At the HSE06+D3(BJ) level, an interstitial O atom close to the interface of amorphous HfO2 with single-layer MoS2 (0.1 Å into the monolayer MoS2 from interface 2, bonded to 3 Hf at charge +2, bonded to 3 Hf at charge -2) (remark: one site in one model; a metastable level; includes a wider rearrangement of the stack; the defect moves or rebonds away from this site; this method missed its lab check) shows a vertical level above valence band of monolayer MoS2 (charge +1 to 0) of 1.75 eV, a relaxation energy after the vertical transition (charge +1 to 0) of 1.65 eV and a mass-weighted displacement ΔQ between the charge states (+1/0) of 3.8 amu^½ Å.